First-principles data

compound  symmetry  system  functional  remark  result
C₃Ge₄Si₆Sn  R3m  -  HSE06 hybrid DFT  -  electronic DOS in a window of about ±0.4 eV centered on the Fermi energy 0.049 states/eV per atom
GaBSbAs  Pmm2  -  TASK  -  electronic DOS in a window of about ±0.2 eV centered on the Fermi energy 0.012 states/eV per atom
AlN₂Sc  C2/m  -  r2SCAN meta-GGA  -  hole eff. mass (directional harmonic avg.) 0.434 m_e
Al₄Fe₅Ge  P4/mmm  -  HSE06 hybrid DFT  doubtful: the cell isn't fully relaxed  formation energy from the elements 0.10 eV/atom
MnNiGa  P63/mmc  -  DFT-LDA  -  cell volume per atom 11.6 Å³ per atom
KIn2TiCl6  R3  -  HSE06 hybrid DFT  -  net magnetic moment μ 0.10 μB/atom
HfZn₃Zr₂  I4/mmm  -  r2SCAN meta-GGA  doubtful: the average over energy may be far from the value at the Fermi level itself, and can even change the other way  electronic DOS in a window of about ±0.4 eV centered on the Fermi energy 0.408 states/eV per atom
CuF₃ (copper(III) fluoride)  C2/m  -  PBEsol+D3(BJ)  -  net magnetic moment μ 0.50 μB/atom
Ag₂PbSe₂SiTe₂  C2  -  MACE-MPA-0 (machine-learned potential)  -  formation energy from the elements -0.24 eV/atom
Cl₆NaTi₂  P3̄1m  -  DFT (PBEsol)  doubtful: it relaxed to a cell whose proportions differ from the given one's by over 8%  formation energy from the elements -1.69 eV/atom
Cs₃NbSe₂Te₂  Fmm2  -  PBEsol+D3(BJ)  -  effective mass of electrons 0.91 m_e
In₈IrLa₂  P4/mmm  -1% [110] uniaxial strain  PET-MAD-S 1.6 (machine-learned potential)  -  strain energy E_s 0.721 meV per atom; longitudinal stress in uniaxial tension (+) or compression (−) -0.909 GPa
S₄Te₂Ti₃  P3̄m1  -  rev-vdW-DF2  -  cell volume per atom 21.4 Å³ per atom
Mn₄Pd₄Pt₅  I4/m  -  DFT (PBEsol)  -  formation energy from the elements -0.23 eV/atom
BaO₆PbV₂  P4/mmm  -  PBEsol+DMFT  -  maximum PM-phase persistent d-shell moment 0.439 μB; highest instantaneous on-site magnetic moment of the d electrons 1.592 μB; QP mass enhancement 1.673
CTe₂ (carbon ditelluride)  Pnma  -  r²SCAN+D3(BJ)  -  cell volume per atom 34.8 Å³ per atom